Simulation summary

alpha-quartz SiO2 (P3221), C on O's site next to interstitial Cu, charge +1, spin 1, about C1 symmetry, nucleus: C with 2 Si at 1.79 Å and 1 Cu at 1.90 Å, part of the defect and with the most spin by r2SCAN on HSE06 geometries (remark: the ground state is unsure; in a test radical the isotropic part was over 25% off the all-electron value) => ¹³C Fermi contact term a 93.8 MHz, b(¹³C) (where A∥ = a + 2b) -26.2 MHz
SiHOC(CH₃)(CHC(CH₃)(O))(a) → acac(a) + SiH(a) on NiSi (111) with Ni/Si termination, acac: acetylacetonate by r2SCAN+rVV10//rev-vdW-DF2 (remark: the same calculation in rev-vdW-DF2 missed its lab check) => activation barrier relative to the adsorbed reactant 0.52 eV
Ni₅Sb₂ (No. 12), crystal structure from r²SCAN, cell edges b, c, a in order of increasing length by PBEsol + Boltzmann transport with a constant mean free path (remark: not checked against measurements) => transverse orbital magnetoresistance Δρ/ρ at Bλ = 100 T nm (averaged over three axes) 3.8 %, transverse orbital magnetoresistance Δρ/ρ at Bλ = 1000 T nm (averaged over three axes) 73 %, orbital Δρ∥/ρ0 averaged over three axes at Bℓ = 100 T·nm 2.2 %, orbital Δρ∥/ρ0 averaged over three axes at Bℓ = 1000 T·nm 32 %
Hf₀.₅Zr₀.₅O₂ in the tetragonal P42/nmc structure with Ba replacing 3.12% of the cations, charge-balanced by vacancies on 1.56% of the O sites, in-plane cell vectors of the polar phase's (111) plane scaled by +1% biaxial strain, own orientation of lowest energy, one special quasi-random Zr₁₆Hf₁₅BaO₆₃ cell by r2SCAN+rVV10 (remark: the tetragonal cell is distorted, and is tetragonal only on average) => unit-cell volume per cation site 34.04 Å3, σin-plane, mean (+ tensile, − compressive) 3.0 GPa
Hf₀.₇₅Zr₀.₂₅O₂ in the polar orthorhombic phase (space group Pca2_1, No. 29) with uncompensated V_O on 4.69% of O sites, unstressed, one Hf₂₄Zr₈O₆₁ special quasi-random structure, single-domain, long axis labelled 1, positive 3 along the polarization relative to the fluorite parent phase by GGA-PBEsol (remark: not checked against measurements) => C11 370 GPa, C22 372 GPa, C33 347 GPa, C23 124 GPa, C13 116 GPa, C12 151 GPa
AlH(Me-amd) adsorbed on Ru(0001), Me-amd: N,N'-dimethylacetamidinate by r2SCAN+rVV10//rev-vdW-DF2 (remark: the same calculation in rev-vdW-DF2 missed its lab check) => formation energy referenced to solid Al and gas-phase CH₄, NH₃ and H₂ 1.30 eV
a-InGaZnO (In:Ga:Zn = 1:4:1), O atom (bonded to 1 In and 3 Ga; to 1 In and 2 Ga without the defect; 2.70 Å from the defect) at an O vacancy (charge +2; the missing O was bonded to 1 In and 2 Ga; nearest metals Ga at 2.1 Å, Ga at 2.3 Å, Ga at 2.5 Å, In at 2.9 Å and Ga at 2.9 Å) by LAK on r2SCAN geometries (remark: such values missed their lab check; a learned potential made the glass) => C_Q (e²qQ/h) of ¹⁷O 4.25 MHz
reaction Mo(N(CH3)2)4* → Mo(CH3NCH2)(N(CH3)2)3* + H* on Si-terminated tetragonal MoSi2(112) precovered with 15.7 Si per nm², cell cross-section 1.65 nm^2 by harmonic transition-state theory on optB88-vdW//rev-vdW-DF2 (remark: the same calculation in rev-vdW-DF2 missed its lab check on clean surfaces' barriers; the surface itself rearranges; the layer rearranges into a lower form than its reference; an adsorbed state may be short-lived; the barrier may be too high, as the path starts above the reactants' lowest state; the search may have missed a lower arrangement of the layer; the layer is metastable; may be too fast, as any rise to the separated fragments isn't counted) => log10(kf/s⁻¹) at 200 °C -2.2, log10(kf/s⁻¹) at 300 °C 0.5, log10(kf/s⁻¹) at 400 °C 2.3
Ge(100)-(2×1), with one H on each dimer atom, etch step (*Ge)2(*GeH)GeH + HF(g) → (*Ge)(*GeH)GeHF + *GeH (HF breaking the Ge-Ge back bond), 1.28 nm² cell by RPBE//r2SCAN+rVV10 (remark: r2SCAN+rVV10 missed its lab check on barriers) => activation energy from the adsorbed state 1.67 eV, energy of the transition state with respect to the infinitely separated reactants 1.68 eV, activation energy of the reverse reaction 1.02 eV
silicon (No. 194), glide on (0001) with slip vector 1/3[11̄00], glide-set slip by HSE06 on r2SCAN geometries (remark: not checked against measurements) => unstable stacking fault energy γ_usf with relaxation only normal to the slip plane 1986 mJ/m², generalized stacking fault energy (GSFE) at the end of the slip path, relaxed only normal to the fault plane -42.6 mJ/m²
one I atom replacing one Al atom 5.4 Å under the Al-terminated (110) face of Al₃Ti by r2SCAN+rVV10 on rescaled rev-vdW-DF2 geometries (remark: the same calculation in rev-vdW-DF2 missed its lab check on pure metals) => I_Al defect formation energy with chemical potentials fixed by gas-phase HI minus ½ H₂ for I and the elemental solid for Al 2.07 eV
the second intermediate in the aqueous cleavage of the Ge-O bond of GeF3-OGe(OH)3 (a cluster model of GeO2) by HF with H3O⁺, 3 further explicit waters, etchant at 1 mol/L, its parts already together, associative path; at this point: adduct by ωB97M-V/SMD//B3LYP-D4 => Wiberg bond index of the Ge–O bond to the leaving group 0.56, intrinsic atomic orbital partial charge on the central germanium atom 1.86 e, leaving-oxygen IAO charge -0.89 e
the reaction CH2C(CH2)C(CH2)CH2* → CH2C(CH)C(CH2)CH2* + H* on Ru/Si-terminated CsCl-type RuSi(110) by optB88-vdW//rev-vdW-DF2 (remark: the same calculation in rev-vdW-DF2 missed its lab check) => activation barrier relative to the adsorbed reactant 1.03 eV
regular Si-O bond near the interface of orthorhombic Hf0.5Zr0.5O2(100) on amorphous SiO2, 0.6 Å into the amorphous SiO2 from interface 1, total charge 0, reaction: among the atoms of Si-O + HF, a step that breaks Hf-O, Hf-O, Si-O, Si-F and O-H and forms Hf-O, Hf-O, Si-F, Si-O and O-H by HISS (remark: one path at one site in one model; a more direct path may be much lower; may include a change elsewhere in the stack; more than one step, with one saddle converged; not checked against measurements) => energy at the top of the minimum-energy path relative to the unreacted neutral site and isolated HF 1.26 eV
bare Cu(111) surface, (cyclopentadienyl)tris(dimethylamido)hafnium adsorbed on a full inhibitor layer of butanethiol (bound by BuSH → C4H9S* + ½ H2; 6.1 per nm²), less one molecule per cell,, simulation cell cross-section 1.48 nm² by r2SCAN+rVV10 => minimum distance between hydrogen atoms of the molecule and hydrogen atoms of the inhibitors 2.28 Å, precursor Hf height relative to the top of the undisturbed layer (highest heavy atom) 2.7 Å, net Bader charge on the adsorbed molecule 0.01 e
pristine W(110), surface W atom (bonded to H and 10 W, and to C of the adsorbate; level with the adsorbate-free surface's top heavy atom) beside reacted Ta(NMe2)5 (split into C8H24N4Ta (on W) and C2H6N (on W)), areal coverage of 0.88 per square nanometer by r2SCAN+rVV10 (remark: other products may be lower) => bonded W–H distance 2.19 Å, minimum W–W bond length 2.68 Å, longest W–W bond length 3.23 Å, W–C bond length to the adsorbate 2.63 Å
antipolar orthorhombic Hf₀.₅Zr₀.₅O₂ (Pbca) with 3.12 cat.% Gd, 3.12 cat.% Sc and charge-compensating oxygen vacancies (1.56% of O sites), zero pressure, one Hf₁₅Zr₁₅GdScO₆₃ SQS by r2SCAN+rVV10 => Bader charge of Gd (average) 2.18 e, Bader charge of Hf (average) 2.72 e, Bader charge of Zr (average) 2.69 e, Bader charge of Sc (average) 2.14 e, Bader charge of O (average) -1.36 e
gaseous Ta(O)H2, name: dihydridooxotantalum by ωB97X-D3(BJ) => ω_harm (mode 1 of 6, numbered by increasing wavenumber) 481 cm^-1, ω_harm (mode 2 of 6, numbered by increasing wavenumber) 579 cm^-1, ω_harm (mode 3 of 6, numbered by increasing wavenumber) 711 cm^-1, ω_harm (mode 4 of 6, numbered by increasing wavenumber) 1055 cm^-1, ω_harm (mode 5 of 6, numbered by increasing wavenumber) 1840 cm^-1, ω_harm (mode 6 of 6, numbered by increasing wavenumber) 1862 cm^-1
MgO (Fm-3m), Al migration by the vacancy mechanism, path: the lowest for long-range travel, on Mg's site, paired with a vacancy of Mg, charge -1 by r²SCAN (remark: a rival form or path lies close; not checked against measurements) => diffusion barrier at -1.5% volume change under isotropic (hydrostatic) strain 2.333 eV, diffusion barrier at +1.5% volume change under isotropic (hydrostatic) strain 2.137 eV, migration energy at -2% biaxial strain in the (001) plane for the most favorable orientation 2.415 eV, migration energy at +2% biaxial strain in the (001) plane for the most favorable orientation 2.046 eV, lowest migration barrier over all orientations with uniaxial stress along [110] giving -1% strain 2.234 eV, lowest migration barrier over all orientations with uniaxial stress along [110] giving +1% strain 2.133 eV
Ti(cyclo[CCHCHCHCH])(N(CH3)2)3 adsorbed on Si-terminated C49-TiSi2(021) (axes a < c < b) by optB88-vdW//rev-vdW-DF2 (remark: the same calculation in rev-vdW-DF2 missed its lab check) => formation energy referenced to solid Ti and gas-phase CH₄, NH₃ and H₂ 7.69 eV
c-indium oxide, V_In–Hᵢ complex, charge -1, spin 1/2, on the In site with 6 O at a mean 2.19 Å, about C1 symmetry, nucleus: In with 6 O at 2.09 to 2.21 Å, 2.18 Å from the atom with the most spin by PBEsol on HSE06 geometries (remark: this charge is never the stable one) => CQ(¹¹⁵In) -145 MHz, atomic spin population (Voronoi partitioning) -0.007 electrons
gas-phase dissociative electron attachment e⁻ + LaCl2(OMe) → LaCl2⁻ + OCH3 by CCSD(T)//ωB97X-D3(BJ) (remark: not checked against measurements) => thermochemical threshold Eth(0 K) 3.62 eV
Ru6 cluster adsorbed on the bare WC(0001) surface with W termination, lowest-energy structure lying parallel to the surface by r2SCAN+rVV10 => shortest Ru-Ru distance in the cluster 2.65 Å, shortest distance to a surface W atom 2.49 Å, net Bader charge of the cluster -2.68 e, μ_spin(cluster), Hirshfeld 0.0 μB, cluster–support adhesion energy, E_adh (gas-phase cluster fixed in the adsorbed geometry as reference, positive for binding) 24.55 eV
wurtzite ZnO (112̄0) slab model (space group P63mc, 10 cation layers, no substrate), adsorbate density 1 HCl/29 Å² on each face by r2SCAN+rVV10 (remark: not checked against measurements; sensitive to the arrangement of H) => absolute difference in E_vac between the top and bottom surfaces 0.00 eV, Δ(E_vac − E_VBM) relative to the bare film (bulk VBM, mean of the two faces) 0.91 eV